When ZrSn3Se8 (P-3m1) is calculated with r2SCAN+D3(BJ), the m_e* is 0.44 mₑ.

We ran PBE+D3(BJ) on a sheet of beta-PbO (Pbcm) (1 layer) and found that its m_e* is 0.41 mₑ.

When a sheet of HfSSe (Cm) (1 layer) is calculated with r2SCAN+D3(BJ) (remark: doubtful), the m_e* is 0.41 mₑ.

We ran GGA-PBE on Y2ScAlN4 (R3m) (remark: doubtful: the gap is so narrow that the bands may be inverted) and found that its m_e* is 0.25 mₑ.

When Y2TaNbO8 (P-1) is calculated with GGA-PBEsol, the m_e* is 0.66 mₑ.

When CdZnSnGeO6 (R3) is calculated with GGA-PBEsol, the m_e* is 0.19 mₑ.

When β-Y2Si2O7 (C2/m) is calculated with SCAN, the m_e* is 0.54 mₑ.

When a sheet of Cd3Br4Cl2 (P-1) (1 layer) is calculated with r2SCAN+D3(BJ), the m_e* is 0.41 mₑ.

We ran GGA-PBEsol on CsRbMg2Cl6 (P-6m2) and found that its m_e* is 0.38 mₑ.

When 2H-WSSe is calculated with r2SCAN+rVV10, the m_e* is 0.51 mₑ.

When CsTlSnF6 (P3m1) is calculated with PBE+SOC (remark: doubtful), the m_e* is 2.14 mₑ.

We ran WC on Al4AsSb3 (P-43m) and found that its m_e* is 0.17 mₑ.